Task: estimate the r2SCAN+rVV10 result for perovskite BaTiO3 with 4 Hf for Ti in 8 formula units (one quasi-random cell, stress-free, space group Cc, pseudocubic axes a ≤ b ≤ c) (remark: not checked against measurements).
Answer: lattice constant a 4.088 Å, lattice constant b 4.091 Å, lattice constant c 4.091 Å, volume per formula unit 68.40 Å³, mean bond angle at the anions that join octahedra 175.8 degrees and largest deviation of a cell angle from 90° 0.1 degrees

Q: What does DFT (PBEsol) give for polar orthorhombic (Pca21) ZrO2 with Y on 6.25% of the cation sites and compensating vacancies on 1.56% of the O sites, with the dopants filling adjacent cation planes in turn, normal to the polar phase's c axis (stress-free, Zr30Y2O63 cell)?
A: The lattice constant a is 5.247 Å, the lattice constant b is 5.073 Å and the lattice constant c is 5.105 Å.

Q: What does HSE06 hybrid DFT give for polar orthorhombic (Pca21) HfO$_2$ with Ti on 18.8% of the cation sites (stress-free, one quasi-random Hf26Ti6O64 cell) (remark: not checked against measurements)?
A: The lattice constant a is 5.310 Å, the lattice constant b is 4.973 Å and the lattice constant c is 5.036 Å.

Task: estimate the r2SCAN meta-GGA result for Ga$_{0.75}$Sc$_{0.25}$N:In (4.17 cat%), layered hexagonal structure with the layers fixed flat (stress-free, one quasi-random Ga34Sc12In2N48 cell) (remark: not checked against measurements).
Answer: lattice constant a 3.433 Å and lattice constant c 4.619 Å

Task: estimate the r2SCAN meta-GGA result for B3-type AlN with Ga at 66.7% cation-site occupancy (stress-free, one quasi-random Ga32Al16N48 cell).
Answer: lattice constant a 4.455 Å

Task: estimate the DFT-LDA result for a rutile (100) TiO$_2$/ZrO$_2$ SL (2 and 2 cation planes in turn, stress-free, space group Pc, the ideal rutile cell's axes) (remark: not checked against measurements).
Answer: lattice constant a 4.679 Å, lattice constant b 4.668 Å, lattice constant c 3.119 Å, volume per formula unit 34.07 Å³ and largest deviation of a cell angle from 90° 0.2 degrees

Q: What does DFT (PBEsol) give for GaN:Y (16.7 cat%), layered hexagonal structure with the layers fixed flat (clamped to the wurtzite phase's (0001) plane at -2% biaxial strain, one quasi-random Ga40Y8N48 cell) (remark: not checked against measurements)?
A: The lattice constant a is 3.222 Å and the lattice constant c is 5.671 Å.

Task: estimate the DFT (PBEsol) result for Ta3B2 (space group P4/mbm).
Answer: lattice constant a 6.1544 Å and lattice constant c 3.2681 Å
Measurements on Ta3B2 (P4/mbm) find a = 6.184 Å (U3Si2 type).

Q: What does r2SCAN meta-GGA give for Os2B3 (space group P63/mmc)?
A: The lattice constant a is 2.929 Å and the lattice constant c is 12.868 Å.
Experiment gives it a = 2.91, c = 12.91 Å (hexagonal).

Task: estimate the DFT (PBEsol) result for wurtzite AlN with 25% Ca and 12.5% Ta on the cation sublattice (stress-free, one quasi-random Al30Ca12Ta6N48 cell) (remark: not checked against measurements).
Answer: lattice constant a 3.321 Å and lattice constant c 5.157 Å

Task: estimate the DFT (PBEsol) result for wurtzite Al0.75Sc0.25N with Ga on 8.33% of the cation sites ((0001) film at +2% biaxial strain, one quasi-random Al32Sc12Ga4N48 cell) (remark: not checked against measurements).
Answer: lattice constant a 3.294 Å and lattice constant c 4.903 Å

Task: estimate the r2SCAN meta-GGA result for Pca2₁ Hf$_{0.5}$Zr$_{0.5}$O$_2$ with 6.25% Zn on cation sites, compensated by vacancies on 3.12% of O sites (stress-free, one quasi-random Hf15Zr15Zn2O62 cell) (remark: not checked against measurements).
Answer: lattice constant a 5.242 Å, lattice constant b 5.055 Å and lattice constant c 5.094 Å

Q: What does r2SCAN meta-GGA give for B2 YRh (space group Pm$\bar{3}$m)?
A: The lattice constant a is 3.416 Å.
Experiment gives it a = 3.41 Å (CsCl type, 298 K).

Task: estimate the HSE06 hybrid DFT result for wz-GaN with a cation-site In concentration of 33.3% (stress-free, one quasi-random Ga32In16N48 cell) (remark: not checked against measurements).
Answer: lattice constant a 3.301 Å and lattice constant c 5.350 Å

Q: What does r2SCAN+rVV10 give for lanthanum-substituted HfO$_2$ in the ferroelectric o-phase (Pca21) with a cation doping level of 6.25%, a compensating vacancy concentration of 1.56% of O sites and sequential dopant filling of adjacent (001) cation layers (stress-free, Hf30La2O63 cell) (remark: not checked against measurements)?
A: The lattice constant a is 5.253 Å, the lattice constant b is 5.052 Å and the lattice constant c is 5.075 Å.

Task: estimate the r2SCAN+rVV10 result for wurtzite AlN with Zn on 16.7% of the cation sites and Si on 16.7% of the cation sites ((0001) film at +1% biaxial strain, one quasi-random Al32Zn8Si8N48 cell) (remark: not checked against measurements).
Answer: lattice constant a 3.129 Å and lattice constant c 4.970 Å

Q: What does HSE06 hybrid DFT give for Pca2₁ Hf$_{0.5}$Zr$_{0.5}$O$_2$ with 18.8% Sm on cation sites, compensated by vacancies on 4.69% of O sites (stress-free, one quasi-random Hf13Zr13Sm6O61 cell) (remark: not checked against measurements; the polar phase is strongly distorted; a more distorted form of the stress-free polar phase is lower)?
A: The lattice constant a is 5.277 Å, the lattice constant b is 5.157 Å and the lattice constant c is 5.171 Å.

Q: What does r2SCAN+rVV10 give for B3-type Al$_{0.67}$Sc$_{0.33}$N with Y at 8.33% cation-site occupancy (stress-free, one quasi-random Al28Sc16Y4N48 cell) (remark: not checked against measurements)?
A: The lattice constant a is 4.602 Å.

Task: estimate the r2SCAN meta-GGA result for B3-type ZnO with Mg at 33.3% cation-site occupancy (stress-free, one quasi-random Zn32Mg16O48 cell) (remark: not checked against measurements).
Answer: lattice constant a 4.554 Å

Task: estimate the DFT-LDA result for wz-Al$_{0.67}$Sc$_{0.33}$N with a cation-site Y concentration of 8.33% ((0001) film at 0% biaxial strain, one quasi-random Al28Sc16Y4N48 cell) (remark: not checked against measurements).
Answer: lattice constant a 3.310 Å and lattice constant c 4.931 Å

Task: estimate the DFT-LDA result for GaN:Sc (4.17 cat%), layered hexagonal structure with the layers fixed flat (stress-free, one quasi-random Ga46Sc2N48 cell).
Answer: lattice constant a 3.297 Å and lattice constant c 4.645 Å

Task: estimate the DFT-LDA result for Be-alloyed rock-salt MgO containing 4 Be in place of Mg per 16 formula units (one quasi-random cell, (111) film at -2% biaxial strain, space group P1, pseudocubic axes a ≤ b ≤ c) (remark: not checked against measurements; for one orientation of the dopants).
Answer: lattice constant a 4.055 Å, lattice constant b 4.067 Å, lattice constant c 4.142 Å, volume per formula unit 17.06 Å³ and largest deviation of a cell angle from 90° 2.1 degrees

Q: What does DFT-LDA give for AlN:B (16.7 cat%), layered hexagonal structure with the layers fixed flat (clamped to the wurtzite phase's (0001) plane at -3% biaxial strain, one quasi-random Al40B8N48 cell) (remark: not checked against measurements)?
A: The lattice constant a is 2.912 Å and the lattice constant c is 5.207 Å.

Q: What does DFT-LDA give for cubic rocksalt (B1) GaN with 25% scandium substitution on the cation sublattice (stress-free, one quasi-random Ga36Sc12N48 cell)?
A: The lattice constant a is 4.253 Å.